| Crystal | Space group | Case | Method | Result |
|---|---|---|---|---|
| CdPbS2 | P4/mmm | - | DFT-PBEsol | density ρ 7.688 g/cm³; average nearest-neighbor distance 2.997 Å; unit cell dimension a 4.891 Å; length of lattice vector c 3.464 Å; average distance from the Pb site to its 4 nearest neighbors 2.997 Å |
| Sb2Te3 | - | sheet | HSE06+D3(BJ) | ionization potential (IP) 5.22 eV |
| TiVO4 | #119 | biaxial ε_∥ = -2%, (110) plane | DFT-PBE | unit cell dimension a 3.774 Å; length of lattice vector c 9.385 Å; density ρ 4.048 g/cm³; average nearest-neighbor distance 1.923 Å; minimum first-shell coordination distance d_min of Ti 1.930 Å; maximum distance from Ti to its first-shell neighbors 2.011 Å |
| NbWS4 | - | sheet | DFT-PBE | DOS near E_F (about ±0.2 eV) 0.448 states/eV per atom |